Computed values

compound & symmetry & system & method & E_surf [J/m2] \\
\hline
BaAg2 & P6/mmm & (11-22) surface & DFT (r2SCAN) & 0.56 \\